DFT results

- chlorinated rutile TiO2(110), with 2.6 terminal Cl and 2.6 bridging Cl per nm²: r2SCAN ΔSCF on r2SCAN+rVV10 geometries (remark: its lab check passed, but had no case like this; the substrate's Ti line converged slowly; its calibration, in a metal, may not carry over) Ti 2p3/2 core-electron binding energy (CEBE) in the slab interior at ~6 Å depth, referred to vacuum and anchored to one measured line 464.34 eV
- bare TiN(100), surface Ti atom (bonded to 5 N, and to P of the adsorbate; 0.1 Å below the adsorbate-free surface's top heavy atom) beside intact adsorbed PH3, coverage 0.86 per nm²: r2SCAN ΔSCF on r2SCAN+rVV10 geometries (remark: its lab check passed, but had no case like this; its calibration, in a metal, may not carry over) binding energy E<sub>b</sub> of the titanium 2p3/2 level with respect to the Fermi energy after calibration to one experimental line 454.74 eV
- TiSi<sub>2</sub>(001) (Strukturbericht C54, clean surface), surface Ti atom (bonded to 8 Si, and to Cl of the adsorbate; level with the adsorbate-free surface's top heavy atom; one of 2 alike) beside reacted TaCl5 (split into Cl4Ta (on Si and Ti) and Cl (on Ti)), surface concentration Γ = 0.64 nm⁻²: RPBE ΔSCF on r2SCAN+rVV10 geometries (remark: its lab check passed, but had no case like this; the thin slab distorts; the surface is metastable, as it has a lower form; its calibration, in a metal, may not carry over; other products may be lower) binding energy E<sub>b</sub> of the titanium 2p3/2 level with respect to the Fermi energy after calibration to one experimental line 453.94 eV
- monoclinic HfO2(010) between TiN(001) electrodes with 3.7 more O per nm², added Ti atom (bonded to 6 O at 1.77 to 2.65 Å; 3.2 Å into the monoclinic HfO2(010) from the electrode's outer plane) at Ti on Hf's site (3.2 Å into the monoclinic HfO2(010) from the electrode's outer plane) in a stack: PBEsol ΔSCF on r2SCAN geometries (remark: atoms' shifts narrowly missed their lab check; one small model of the interface; a final state screened by an electron from the metal, up to 1 eV under the poorly screened one) binding energy of the titanium 2p3/2 core level from the Fermi energy, calibrated using one experimental line 457.01 eV, Ti 2p core-level shift (CLS) referenced to the mean binding energy within the electrode in the absence of the defect 1.58 eV, initial-state term of the Ti 2p XPS chemical shift, measured from the mean peak position within the electrode of the model without the defect 1.47 eV, total minus initial-state Ti 2p core-level shift, both measured from the mean line inside the electrode in the defect-free model 0.11 eV
- clean (111) surface of rhodium, Ti atom (bonded to 4 Cl, and to Rh of the surface) of intact adsorbed TiCl4, surface concentration Γ = 1.01 nm⁻²: RPBE ΔSCF on r2SCAN+rVV10 geometries (remark: its lab check passed, but had no case like this; its calibration, in a metal, may not carry over; less sure for a transition metal in a compound) binding energy E<sub>b</sub> of the titanium 2p3/2 level with respect to the Fermi energy after calibration to one experimental line 454.83 eV
- TiN(001)/m-ZrO<sub>2</sub>(010)/TiN(001) stack with 5.5 extra O atoms per nm², mean line of the regular Ti atoms inside the electrode in a stack: PBEsol ΔSCF on r2SCAN geometries (remark: one small model of the interface) binding energy of the titanium 2p3/2 core level from the Fermi energy, calibrated using one experimental line 455.49 eV